Computed values

| formula | system | method | remark | result |
|---|---|---|---|---|
| (001)-oriented polar orthorhombic Hf₀.₅Zr₀.₅O₂ (space group Pca2_1) between short-circuited (110)-oriented molybdenum electrodes | 8 cation planes thick, ordered alloy, bcc Mo strained to fit the film, abrupt single-domain model, polarization counted from cubic fluorite, with Y in place of all the outermost cations and 1/2 O removed for each outermost cation at its top interface, at the bottom electrode | PBEsol on r2SCAN+rVV10 geometries | the same calculation in r2SCAN+rVV10 missed its lab check; includes any change in the interface's bonding | Φ_n(P away from electrode) − Φ_n(P toward electrode) 0.14 eV |
| shorted Hf₀.₅Zr₀.₅O₂ FeCAP (Pca21 phase, (001) orientation) with RhAl(110) on both sides | 8 cation layers thick, ordered alloy, CsCl-type RhAl strained to match the film, abrupt interfaces, single domain, polarization relative to cubic fluorite | PBEsol on r2SCAN+rVV10 geometries | the same calculation in r2SCAN+rVV10 missed its lab check; includes any change in the interface's bonding | Φ_n(P away from electrode) − Φ_n(P toward electrode) -0.37 eV |
| a shorted capacitor of wurtzite Al0.67Sc0.33N (0001) between Al(111) electrodes | 8 cation planes thick, ordered alloy with zigzag chains of the rarer cation, fcc Al strained to fit the film, abrupt single-domain model, with 1/3 N added for each outermost cation at its top interface, at the top electrode | PBEsol on r2SCAN+rVV10 geometries | the same calculation in r2SCAN+rVV10 missed its lab check; an electrode reconstructed; includes any change in the interface's bonding | Φ_n(P away from electrode) − Φ_n(P toward electrode) -0.02 eV |
| capacitor stack at 0 V (film: wurtzite Al₀.₆₇Sc₀.₃₃N (0001), both electrodes: Zr-terminated ZrB₂ (0001)) | single-domain ordered alloy film of 8 cation planes, less abundant cation in zigzag chains, atomically sharp contacts to AlB₂-type ZrB₂ strained to the film | TASK on r2SCAN+rVV10 geometries | the same calculation in r2SCAN+rVV10 missed its lab check; carriers spilled into the film in r2SCAN+rVV10, so barriers and fields reflect a pinned band edge, not the interface; includes any change in the interface's bonding | Φ_n(P away from electrode) − Φ_n(P toward electrode) -1.81 eV |
| a shorted capacitor of tetragonal (P4mm) PbTiO3 (001) between Pt(001) electrodes | 25 cation planes thick, ending in TiO2, fcc Pt strained to fit the film, abrupt single-domain model | RPBE on r2SCAN+rVV10 geometries | the same calculation in r2SCAN+rVV10 missed its lab check; includes any change in the interface's bonding | Φ_n(P away from electrode) − Φ_n(P toward electrode) 0.44 eV |
| shorted ZrO₂ FeCAP (Pca21 phase, (001) orientation) with WSi₂(110) on both sides | 8 cation planes thick, tetragonal WSi2 strained to fit the film, abrupt single-domain model, polarization counted from cubic fluorite | PBEsol on r2SCAN+rVV10 geometries | the same calculation in r2SCAN+rVV10 missed its lab check; the electrode is strained by up to 7.2%; includes any change in the interface's bonding | Φ_n(P away from electrode) − Φ_n(P toward electrode) -0.62 eV |
| a shorted capacitor of wurtzite Al0.67Sc0.33N (0001) between Pt(111) electrodes | 8 cation planes thick, ordered alloy with zigzag chains of the rarer cation, fcc Pt strained to fit the film, abrupt single-domain model, with 1/3 N added for each outermost cation at its top interface, at the top electrode | r2SCAN+rVV10 | this method missed its lab check; includes any change in the interface's bonding | Φ_n(P away from electrode) − Φ_n(P toward electrode) 0.09 eV; thick-film-scaled ΔΦ_B for electrons (P away from electrode − P toward electrode) 0.09 eV; λ_eff of the electrode/film interface 0.004 Å |
| (111)-oriented polar orthorhombic Hf₀.₅Zr₀.₅O₂ (space group Pca2_1) between short-circuited (0001)-oriented ruthenium electrodes | 6 cation planes thick, ordered alloy, hcp Ru strained to fit the film, abrupt single-domain model, polarization counted from cubic fluorite, with 1/2 O removed and 1/2 N added for each outermost cation at its top interface, at the top electrode | PBEsol on r2SCAN+rVV10 geometries | the same calculation in r2SCAN+rVV10 missed its lab check; includes any change in the interface's bonding | Φ_n(P away from electrode) − Φ_n(P toward electrode) 0.04 eV |
| short-circuited CoSi₂/o-Hf₀.₅Zr₀.₅O₂/CoSi₂ heterostructure (polar Pca2_1 phase, Si-terminated electrodes, all layers (001)-oriented) | 6 cation planes across the film, ordered alloy configuration, misfit taken up by straining the fluorite-type CoSi₂, abrupt single-domain approximation, P measured from cubic fluorite | RPBE on r2SCAN+rVV10 geometries | the same calculation in r2SCAN+rVV10 missed its lab check; the electrode is strained by up to 5.1%; the film is so thin that its interfaces distort its middle; includes any change in the interface's bonding | Φ_n(P away from electrode) − Φ_n(P toward electrode) 0.06 eV |
| SrRuO₃(001)/wz-Al₀.₆₇Sc₀.₃₃N(0001)/SrRuO₃(001) heterostructure in short circuit with RuO₂ electrode termination at both interfaces | 8 cation planes thick, ordered alloy with zigzag chains of the rarer cation, cubic perovskite SrRuO3 strained to fit the film, single domain | PBEsol on r2SCAN+rVV10 geometries | the same calculation in r2SCAN+rVV10 missed its lab check; the electrode is strained by up to 6.2%; an electrode reconstructed; an interface reacted; a band edge is near the Fermi level in r2SCAN+rVV10, so carriers may spill into the film; includes any change in the interface's bonding | Φ_n(P away from electrode) − Φ_n(P toward electrode) 1.23 eV |
| t-PbTiO₃(001) (space group P4mm) between Ir-terminated IrAl(001) electrodes in short circuit | 17 cation planes with TiO₂ outermost, IrAl (structure type CsCl) strained to the film's in-plane cell, sharp-interface monodomain model | PBEsol on r2SCAN+rVV10 geometries | the same calculation in r2SCAN+rVV10 missed its lab check; the electrode is strained by up to 8.3%; carriers spilled into the film in r2SCAN+rVV10, so barriers and fields reflect a pinned band edge, not the interface; includes any change in the interface's bonding | Φ_n(P away from electrode) − Φ_n(P toward electrode) 0.79 eV |
| a shorted capacitor of tetragonal (P4mm) PbZr0.5Ti0.5O3 (001) between Ag(001) electrodes | 17 cation planes thick, ending in (Zr,Ti)O2, ordered alloy, fcc Ag strained to fit the film, abrupt single-domain model | LDA on r2SCAN+rVV10 geometries | the same calculation in r2SCAN+rVV10 missed its lab check; sensitive to the k-mesh; a band edge is near the Fermi level in r2SCAN+rVV10, so carriers may spill into the film; includes any change in the interface's bonding | Φ_n(P away from electrode) − Φ_n(P toward electrode) 1.51 eV |
| short-circuited MoN(0001)/ZrO₂(111)/MoN(0001) capacitor with a polar Pca2_1 film and Mo-terminated electrodes | monodomain ferroelectric 6 cation layers thick, NiAs-phase MoN strained to be commensurate with it, sharp interfaces, zero of polarization at cubic fluorite | r2SCAN+rVV10 | this method missed its lab check; includes any change in the interface's bonding | Φ_n(P away from electrode) − Φ_n(P toward electrode) 0.21 eV; thick-film-scaled ΔΦ_B for electrons (P away from electrode − P toward electrode) 0.24 eV; λ_eff of the electrode/film interface 0.033 Å |
| a shorted capacitor of polar (Pca21) Hf0.5Zr0.5O2 (001) between Ti-ended TiN(111) electrodes | 8 cation planes thick, ordered alloy, rock-salt TiN strained to fit the film, abrupt single-domain model, polarization counted from cubic fluorite, with Ti in place of all the outermost cations at its top interface, at the top electrode | PBEsol with a finer k-mesh on r2SCAN+rVV10 geometries | the same calculation in r2SCAN+rVV10 missed its lab check; sensitive to spin; includes any change in the interface's bonding | Φ_n(P away from electrode) − Φ_n(P toward electrode) 0.53 eV |
| (001)-oriented polar orthorhombic Hf₀.₅Zr₀.₅O₂ (space group Pca2_1) between short-circuited (110)-oriented tungsten electrodes | 8 cation planes thick, ordered alloy, bcc W strained to fit the film, abrupt single-domain model, polarization counted from cubic fluorite, with 1/2 O removed for each outermost cation at its top interface, at the bottom electrode | RPBE on r2SCAN+rVV10 geometries | the same calculation in r2SCAN+rVV10 missed its lab check; includes any change in the interface's bonding | Φ_n(P away from electrode) − Φ_n(P toward electrode) -0.36 eV |
| short-circuited SrRuO₃/BaTiO₃/SrRuO₃ (001) capacitor with a tetragonal P4mm film and SrO-terminated electrodes | 17 cation planes thick, ending in TiO2, cubic perovskite SrRuO3 strained to fit the film, abrupt single-domain model, with Hf in place of all the outermost cations at its top interface, at the bottom electrode | RPBE on r2SCAN+rVV10 geometries | the same calculation in r2SCAN+rVV10 missed its lab check; a band edge may be pinned at the Fermi level; includes any change in the interface's bonding | Φ_n(P away from electrode) − Φ_n(P toward electrode) 0.73 eV |